{"formula": "monoclinic Cd2MgTe3", "sg": "Cc, No. 9", "case": "Te-on-Cd antisite defect, at (0.0, 0.42, 0.0), Wyckoff 4a", "xc": "r²SCAN+rVV10 with HSE06 band edges", "double acceptor level (-/2-) above Ev [eV]": 1.54, "double acceptor level (-/2-) below Ec [eV]": 0.61}
{"formula": "diamond-cubic silicon", "case": "diffusion of interstitial Co, q = +1, unpaired electrons: 2", "xc": "HSE06", "energy barrier for migration in three dimensions [eV]": 0.70}
{"formula": "sulvanite VCu3S4", "case": "Cl replacing S, growth conditions giving the lowest defect formation energy", "xc": "r²SCAN with HSE06 band edges", "energy of formation for net charge +1 with the electron chemical potential at the VBM [eV]": 0.21, "energy of formation for net charge 0 with the electron chemical potential at the VBM [eV]": 1.09, "energy of formation for net charge -1 with the electron chemical potential at the VBM [eV]": 2.84}
{"formula": "4H-silicon carbide", "sg": "P63mc, No. 186", "case": "defect pair of N replacing C and a Si-on-C antisite defect", "xc": "r2SCAN", "pair binding energy ((N_{C}–Si_{C})• from N_{C}• + Si_{C}×, > 0 is attractive) [eV]": 0.04}